First-principles data

We ran PBEsol on the (110) face of holmium orthovanadate (HoVO4) in No. 141 (5.0 Å slab) and found that its largest spin moment on one atom is 3.831 μB.

We ran PBEsol on neutral antisite Co on the vanadium sublattice in TiVFeCo in No. 216 (32-atom supercell) (remark: doubtful: the cell isn't fully relaxed) and found that its density of states within about 0.4 eV of the Fermi level is 1.097 states/eV per atom, its spin polarisation near the Fermi level is 22.16 %, its net spin moment of the cell is 9.119 μB and its largest spin moment on one atom is 0.978 μB.